Calculated properties

- gaseous LaPhCl2⁺, doublet, rearranged, cation of: dichloro(phenyl)lanthanum: ωB97X-D3(BJ) distance between the closest pair of lanthanum and carbon atoms 2.942 Å, distance between the closest pair of lanthanum and chlorine atoms 2.542 Å